According to rVV10, Au2Bi2PNCl2 (space group R3m) (at 3 GPa) has a relative change in volume ΔV/V0 of -6.154 %.

According to LDA, LuIn2Bi2As (space group P-6m2) (at 1.5 GPa) has a relative change in volume ΔV/V0 of -4.115 %.

According to GGA-PBE, kesterite CZTSe (space group I-4) (at 2 GPa) has a relative change in volume ΔV/V0 of -3.229 %.

According to GGA-PBEsol, Ta3Re7 (space group P3m1) (at 6 GPa) has a relative change in volume ΔV/V0 of -1.817 %.

According to GGA-PBE, tetragonal lanthanum niobate (at 3 GPa) has a relative change in volume ΔV/V0 of -2.619 %.

At the GGA-PBEsol level, AlBN2 (space group P3m1) (at 4 GPa) shows a relative change in volume ΔV/V0 of -1.537 %.

According to PBE+D3(BJ), TiSnS4 (space group P-3m1) (at 1 GPa) has a relative change in volume ΔV/V0 of -2.558 %.

At the rev-vdW-DF2 level, WTaSTe3 (space group P3m1) (at 6 GPa) shows a relative change in volume ΔV/V0 of -10.29 %.